Simulation summary

HBr/anatase-TiO2(001) (coverage 7.0 nm⁻², clean starting surface), in-plane supercell area: 1.28 nm2; HSE06//r2SCAN+rVV10 (remark: a rebuilt layer, which a real surface needn't reach; the starting surface has a lower form); energy of the highest occupied electronic state in the slab's upper half, with the vacuum level at zero: -8.12 eV; local LUMO energy in the slab's upper half (vacuum level as zero): -5.03 eV
initially unpassivated, dimerized germanium (100) in the buckled p(2×2) structure, after adsorbing 3.1 iodine atoms per nm², in-plane supercell area: 1.28 nm2; HSE06//r2SCAN+rVV10 (remark: r2SCAN+rVV10 missed its lab check on level shifts); energy of the highest occupied electronic state in the slab's upper half, with the vacuum level at zero: -5.71 eV; local LUMO energy in the slab's upper half (vacuum level as zero): -4.62 eV
initially bare α-Al2O3(1-102), after replacing 0.8 O per nm² by S, in-plane supercell area: 1.22 nm2; HSE06//r2SCAN+rVV10; energy of the highest occupied electronic state in the slab's upper half, with the vacuum level at zero: -6.41 eV; local LUMO energy in the slab's upper half (vacuum level as zero): -1.75 eV
initially clean diamond(100)-(2×1) with symmetric dimers after adsorption of 7.9 Cl atoms per nm², in-plane supercell area: 1.01 nm2; r2SCAN+rVV10 (remark: r2SCAN+rVV10's magnetism here may be an artefact; this method missed its lab check on level shifts); energy of the highest occupied electronic state in the slab's upper half, with the vacuum level at zero: -6.63 eV; local LUMO energy in the slab's upper half (vacuum level as zero): -4.05 eV